Task: estimate the ωB97M-V/SMD//B3LYP-D4 with no outer waters result for Sc(H3SiO4)2(H2O)4⁺ (aq) (octahedral, singlet, ligand bound by 2 O, protonated at O ×6; ligand, in any protonation state: silicate).
Answer: lowest Wiberg bond order from Sc to the ligand's O 0.69, highest Wiberg bond order from Sc to the ligand's O 0.70, lowest Wiberg bond order from Sc to water 0.29 and highest Wiberg bond order from Sc to water 0.34

Q: What does rev-vdW-DF2//r2SCAN+rVV10 give for the etch step (*Si)CH3 + H(g) → *Si• + CH4(g) (H• breaking the last C-Si back bond, from the C side; once the site has reacted with 2 H2) on 4H-SiC(000-1), with one H on each top C atom (0.98 nm² cell) (remark: r2SCAN+rVV10 missed its lab check on barriers; a lower path may exist; may include the relief of strain in an etched pit; on the hexagonally stacked one of this polytype's two terraces; semilocal DFT tends to lower or remove radicals' barriers)?
A: The reverse barrier (from the adsorbed products) is 2.90 eV.

Q: What does HSE give for Pt on Ga's site in wurtzite GaN in P63mc (charge +1, spin 1, about Cs symmetry, nucleus: N with 3 Ga at 1.95 to 1.96 Å and 1 Pt at 2.11 Å, 2.11 Å from the atom with the most spin) (remark: the ground state is unsure)?
A: The net p spin on the atom (in its PAW sphere) is 0.224 electrons.

Q: What does LAK ΔSCF on r2SCAN geometries give for an O atom (neighbours Ga at 1.89 Å (which has 5 O), In at 2.14 Å (6 O), In at 2.18 Å (6 O), In at 2.48 Å (6 O)) in amorphous 2:1:1 indium-gallium-zinc oxide (defect-free, quenched sample 8) (remark: not checked against measurements; a learned potential made the glass)?
A: The core-level O 1s binding-energy shift (relative to its element's mean in the defect-free film) is -0.06 eV.

Q: What does r2SCAN+rVV10 give for Zr adatom on free-standing single-layer hexagonal BN with a four-atom vacancy (one N plus its three nearest neighbours) whose 6 rim atoms are singly H-terminated (at the transition state for passing through)?
A: The distance from the sheet's mid-plane is 0.11 Å, the Bader charge of Zr is 0.61 e, the Hirshfeld moment of Zr is 1.51 μB, the net spin moment is 2 μB, the shortest Zr-H distance is 2.22 Å and the shortest Zr-N distance is 2.33 Å.

Task: estimate the HISS result for near-interfacial V_O in an amorphous ZrO2/Al2O3 bilayer, both layers amorphous (5.4 Å into the amorphous ZrO2 from interface 1, total charge 0, reaction: the O vacancy + H2 → 2 H on its cations) (remark: one path at one site in one model; the start was held apart, and is no minimum; the H2 is bound to the site; not checked against measurements).
Answer: energy of the initial state relative to the neutral site alone and H2 in the gas 0.11 eV

Q: What does HSE06 on r2SCAN+rVV10 geometries give for wurtzite GaN with 8.33% Zn and 8.33% Zr on the cation sublattice ((0001) film at 0% biaxial strain, one quasi-random Ga40Zn4Zr4N48 cell, lowest unconstrained path found for polarization reversal in 48 formula units) (remark: not checked against measurements)?
A: The switching barrier is 94.7 meV per formula unit.

Q: What does r2SCAN+rVV10 give for the reaction Si-N + H2 → Si-H + H-N of one molecule with one Si-N bond in amorphous Hf2Si2O5N2 (at one 1.69 Å bond picked as typical, with the attacked Si bonded to 2 O and 2 N, and the leaving N to 3 Si at angles of 120° and 151° to the bond, with the molecule beside it, before it reacts) (remark: a learned potential made the glass)?
A: The distance from the attacked Si to the leaving N is 1.69 Å, the distance from the attacked Si to the molecule's attacking H is 5.02 Å, the distance from the molecule's attacking H to the transferred H is 0.76 Å and the distance from the leaving N to the transferred H is 4.08 Å.

Task: estimate the ωB97X-D3(BJ) result for the TS for the homogeneous vapor-phase exchange of ligands that converts HfH2F2 and SiH4 into HfH3F and SiH3F (singlet path).
Answer: magnitude of the imaginary frequency 200 cm-1, Hf-Si distance (additional bond between the two reactants) 2.79 Å, Hf-Si Mayer bond order (additional bond between the two reactants) 0.29 and total Hirshfeld charge on the first reactant's atoms -0.06 e

Q: What does DD-PBE0 on HSE06 geometries give for the F_O–Y_Hf center in tetragonal HfSiO4 (hafnium silicate) in I41/amd (charge -1, spin 1/2, about Cs symmetry, nucleus: Hf with 7 O at 2.10 to 2.23 Å and 1 F at 2.34 Å, 3.3 Å from the atom with the most spin) (remark: this charge is never the stable one; the isotropic part lacks core polarization)?
A: The isotropic ¹⁷⁷Hf hyperfine coupling a is 14.3 MHz and the axial ¹⁷⁷Hf hyperfine coupling b (A∥ = a + 2b) is 1.20 MHz.

Task: estimate the RPBE-D3//r2SCAN+rVV10 result for C2H6 adsorbed on hydroxylated wurtzite ZnO(0001) with 5.6 bridging OH per nm² (coverage 0.92 per nm², intact) (remark: not checked against measurements; the slab has an unscreened polarization field).
Answer: adsorption energy (negative if bound) -0.39 eV

Task: estimate the rev-vdW-DF2 result for a bilayer of WSSe (Se-W-S from the bottom) on WSSe (S-W-Se from the bottom) sliding from AbA BcB to AbA CaC stacking (at -4% biaxial strain, sites lettered from the bottom, anions in capitals) (remark: the same calculation in r2SCAN+rVV10 missed its lab check; sensitive to the choice of valence shells).
Answer: width of a shear domain wall (Frenkel-Kontorova model) 5.17 nm

Task: estimate the harmonic transition-state theory on r2SCAN+rVV10//rev-vdW-DF2 result for the reaction SiH2I2* → SiHI2* + H* on Si-terminated IrSi(011) (axes b < a < c) precovered with 8.9 Cl per nm² (1.57 nm² cell) (remark: the same calculation in rev-vdW-DF2 missed its lab check on clean surfaces' barriers; it may split as it lands; only an estimate, as no saddle converged).
Answer: log10 of the forward rate constant in s⁻¹ (200 °C) 1.4, log10 of the forward rate constant in s⁻¹ (300 °C) 3.2 and log10 of the forward rate constant in s⁻¹ (400 °C) 4.5

Q: What does LDA give for vacancy-compensated Tm-doped HfO2 (monoclinic, P21/c) with 12.5% Tm on cation sites and 3.12% vacancies on O sites (stress-free, one quasi-random Hf28Tm4O62 cell) (remark: not checked against measurements)?
A: The energy relative to the polar Pca21 phase is -23.4 meV per formula unit.

Q: What does rev-vdW-DF2 give for an ordered monolayer of the thiol C6H6S (R-SH → RS* + H*, R = phenyl, H* on a surface anion) on clean hexagonal La2O3(0001) (4.99 molecules per nm², 2 per cell) (remark: includes a rearrangement of the surface)?
A: The mean number of bonds to the surface is 4 per molecule, the mean bond length from the molecule's S to the surface's La is 3.06 Å and the mean bond length from the molecule's C to the surface's La is 3.25 Å.

Q: What does HSE give for O on C's site next to O on C's site in C in Fd-3m (charge +1, spin 1/2, about Cs symmetry, nucleus: C with 4 C at 1.53 to 1.55 Å, 2.33 Å from the atom with the most spin, mean of 2 alike)?
A: The principal ¹³C hyperfine value (smallest in size) is 39.1 MHz, the principal ¹³C hyperfine value (middle in size) is 39.4 MHz, the principal ¹³C hyperfine value (largest in size) is 52.3 MHz and the core-polarization part of the isotropic ¹³C hyperfine coupling is -3.53 MHz.

Q: What does HSE give for V_N + F near the Si3N4/Si(001) interface (2.1 Å into the amorphous Si3N4 from interface 1) (remark: one site in one model; the defect moves or rebonds away from this site)?
A: The net spin moment (charge state 0) is 0.00 μB, the length of the F atom's shortest bond, to Si (charge state 0) is 1.603 Å and the intrinsic atomic orbital (IAO) charge of the F atom (charge state 0) is -0.53 e.

Task: estimate the GGA-PBEsol result for the band of the bend of OH bonded to two Al (the 2nd highest in wavenumber of 7 such; 2 modes per cell) at the reacting site before the step O-H* + (O)2MoF4* → (O)3MoF3* + HF (earlier: MoF6 binds at O-H and loses F as HF, then the grafted group loses F as HF to another O-H) on hydroxylated α-Al2O3(0001) (15.3 bridging OH/nm²) (1.4 nm² cell) (remark: not checked against measurements).
Answer: infrared intensity (per cell, field normal to the surface) 5.9 km/mol

Task: estimate the r²SCAN result for a Ga atom (bonded to 5 O; 3.40 Å from the defect) at an O vacancy (charge +2; the missing O was bonded to 2 In, 1 Ga and 1 Zn; nearest metals In at 2.3 Å, Zn at 2.3 Å, In at 2.9 Å, Ga at 2.9 Å and Ga at 3.4 Å) in amorphous 2:3:1 indium-gallium-zinc oxide (remark: not checked against measurements; a learned potential made the glass; without the cell's charged background, about 0.2 eV higher per unit of positive charge; with the core hole its sign may differ).
Answer: initial-state Ga 1s binding-energy shift (relative to its element's mean in the defect-free film) -0.26 eV and initial-state Ga 1s binding-energy shift (relative to the same atom without the defect) 0.36 eV

Task: estimate the HSE06 (relaxed in HSE06) result for interstitial H in amorphous In2O3 (in cells of 150 atoms) (remark: a learned potential made the glass; the activation energy is too high, to judge by measurements on In-Ga-Zn oxides).
Answer: standard deviation over samples of the long-range migration barrier from the deepest site (charge +1) 0.09 eV

Q: What does optB86b-vdW on r2SCAN geometries give for Zr migration by the vacancy mechanism in NiAl in Pm-3m (starting from Zr on Ni's site and a vacancy of Ni, whose lowest pair has Zr moved to Al's site) (remark: not checked against measurements; the host rearranges differently round the pair and the lone vacancy)?
A: The solute-vacancy binding energy (positive if they attract) is 0.25 eV.

Task: estimate the RPBE on r2SCAN geometries result for the recoil ejection of HfCl2 from the surface of hydroxylated monoclinic HfO2(-111), with 2.3 terminal OH and 2.3 bridging OH per nm², then modified (OH replaced by Cl: 3.1 per nm²) (kick along the outward normal to the group HfCl2 as a whole with ligands that it shared with its neighbours, which has 5 Hf-O and 3 Cl-Hf bonds to the surface and whose Hf lies 1.83 Å below the highest atom, 1.31 nm² cell at 0 K) (remark: not checked against measurements).
Answer: frozen-atom removal energy (to take neutral HfCl2 far away with every atom frozen) 16.65 eV

Q: What does LAK on r2SCAN geometries give for an O atom (bonded to 3 Ga; 3.02 Å from the defect) at an O vacancy holding one H (charge +1; as H on metal; the missing O was bonded to 2 Ga and 1 Zn; nearest metals Ga at 1.6 Å, Zn at 2.3 Å, Ga at 2.8 Å, Ga at 2.8 Å and Ga at 3.2 Å) in amorphous Ga-Zn-O with Ga:Zn = 5:1 (remark: such values missed their lab check; a learned potential made the glass)?
A: The quadrupole coupling C_Q of ¹⁷O is 5.99 MHz.

Task: estimate the r²SCAN result for the point defect C_i in cubic CoTi in Pm-3m (most stable site, C next to 2 Co and 4 Ti, C taken from diamond) (remark: not checked against measurements; run without spin, though r2SCAN and PBEsol would make the crystal ferromagnetic).
Answer: solution energy (without zero-point energy) -1.22 eV